Calculated properties

When NaPO3NH3 in P63, no. 173 is calculated with DFT-r2SCAN, the average electron effective mass is 0.51 m0.
When CeTe4Br6 in C2/m, no. 12 is calculated with r2SCAN+rVV10, the average electron effective mass is 16.00 m0.
We ran DFT-r2SCAN on LaGdZn2As2O2 in P4mm, no. 99 and found that its average electron effective mass is 0.27 m0.
When BiMnGaO5 in Pbam, no. 55 is calculated with r2SCAN+U, the average electron effective mass is 1.90 m0.
When Ba5Y8Ni4O21 in I4/m, no. 87 is calculated with r2SCAN+U, the average electron effective mass is 2.80 m0.
We ran r2SCAN+U on Li2FeV(PO4)2 in P21/m, no. 11 and found that its average electron effective mass is 17.00 m0.
We ran r2SCAN+rVV10 on C7H6S4 in P21/c, no. 14 and found that its average electron effective mass is 3.00 m0.
When Cs2RbRh3F12 in R-3m, no. 166 is calculated with DFT-r2SCAN, the average electron effective mass is 4.70 m0.
We ran r2SCAN+rVV10 on Cs2LiCaBr5 in Cmc21 and found that its average electron effective mass is 0.86 m0.
When CuGa5Se8 in P-42m, no. 111 is calculated with DFT-r2SCAN, the average electron effective mass is 0.16 m0.
We ran r2SCAN+U+rVV10 on MnAuBr6 in C2/m, no. 12 and found that its average electron effective mass is 1.90 m0.
We ran DFT-r2SCAN on RbAuO in I4/mmm and found that its average electron effective mass is 0.46 m0.
When MgNbRuAl in F-43m is calculated with DFT-r2SCAN, the average electron effective mass is 0.35 m0.
We ran r2SCAN+rVV10 on Rb2Cu2PaSe4 in C2/m, no. 12 and found that its average electron effective mass is 1.90 m0.
When TiTeSe4 in P2/m, no. 10 is calculated with r2SCAN+rVV10, the average electron effective mass is 0.81 m0.
When Ca4O3F2 in C2/m, no. 12 is calculated with DFT-r2SCAN, the average electron effective mass is 0.58 m0.
We ran DFT-r2SCAN on Rb2U3IrO12 in R-3m, no. 166 and found that its average electron effective mass is 7.80 m0.
We ran r2SCAN+rVV10 on C13H10Cl2O3S in P-1, no. 2 and found that its average electron effective mass is 7.50 m0.
When SrAs2O4 in C2/m, no. 12 is calculated with r2SCAN+rVV10, the average electron effective mass is 1.10 m0.
When Ba2LaAsO6 in Fm-3m is calculated with DFT-r2SCAN, the average electron effective mass is 0.61 m0.
When Y2ZnS4 in Pnma, no. 62 is calculated with DFT-r2SCAN, the average electron effective mass is 0.76 m0.
When C22H30N4O6 in P-1, no. 2 is calculated with r2SCAN+rVV10, the average electron effective mass is 22.00 m0.
When Li4CoPdO6 in C2, no. 5 is calculated with r2SCAN+U, the average electron effective mass is 18.00 m0.
When LiRhSnO4 in Imma, no. 74 is calculated with DFT-r2SCAN, the average electron effective mass is 0.77 m0.